Calculated properties

With r²SCAN, we obtain for In₃Mg₂ in R3̄m (remark: doubtful) a near-Fermi-level density of states (DOS, window half-width ≈ 0.2 eV) of 0.340 states/eV per atom.
Calculations on tetragonal YC2 in I4/mmm (-2% uniaxial strain along [110]) with CHGNet 0.3.0 (machine-learned potential) (remark: without LO-TO splitting) yield a highest-frequency Γ mode without LO–TO splitting of 1616 1/cm.
Calculations on WTa₅ in P4/mmm with MACE-MPA-0 (machine-learned potential) (remark: without LO-TO splitting) yield a highest-frequency Γ mode without LO–TO splitting of 161 1/cm.
Calculations on wurtzite CdS in P63mc (-1% uniaxial strain along [0001]) with AM05 (remark: doubtful) yield a mean electronic dielectric constant ε_∞ of 6.077 and a long-wavelength index of refraction (isotropic average) of 2.465. Experimentally, unstrained CdS (P63mc) has an electronic permittivity of 5.27 (298 K). Experimentally, unstrained CdS (greenockite, P63mc) has a refractive index of 2.5.
Calculations on AlGa₃N₂P₂ in P3m1 (+0.75% uniaxial strain parallel to [112̄0]) with PBEsol yield a V/N of 15.5 A^3/atom.
With MS-B86bl, we obtain for AuPt₂Y₂Ca in I4mm a formation energy of -1.00 eV per atom.
Calculations on MgTaIr2 in I4/mmm with PET-OMat-S (machine-learned potential) yield a lowest Γ-point phonon frequency excluding acoustic modes (imaginary reported as negative) of 115.3 1/cm.
With r²SCAN, we obtain for CuZr₂Hf in P4/mmm a unit-cell parameter a of 3.167 Å, a unit-cell parameter c of 7.968 Å, a ρ of 8.818 g cm⁻³, an average nearest-neighbor distance of 2.929 Å and an average nearest-neighbor distance around Zr (CN = 13) of 3.095 Å.
With r²SCAN, we obtain for GaPt₄Ge in P4/mmm a formation energy of -0.52 eV per atom.
With SevenNet-0 (machine-learned potential), we obtain for Al₄Ru₃Fe in P4/mmm a Voigt–Reuss–Hill shear modulus of 67.30 GPa, an isotropic Young's modulus in the Voigt–Reuss–Hill (VRH) scheme of 176.8 GPa, an elastic modulus C11 of 237.1 GPa, an elastic modulus C12 of 139.0 GPa, an elastic modulus C13 of 120.4 GPa and an elastic modulus C33 of 199.7 GPa.
With LDA, we obtain for SnBr2I2 in C2/c a direction-averaged hole mass m_h (harmonic mean) of 1.657 m₀, a Voigt–Reuss–Hill shear modulus of 5.30 GPa, an isotropic Young's modulus in the Voigt–Reuss–Hill (VRH) scheme of 13.57 GPa and a Poisson's ratio from the Hill-averaged bulk and shear moduli of 0.281.
With PBEsol, we obtain for GaAuV₄ in Cmmm a polycrystalline P-wave velocity of 5.340 km s⁻¹, a v_t (polycrystal) of 2.537 km s⁻¹ and a θ_D^el of 352.8 K.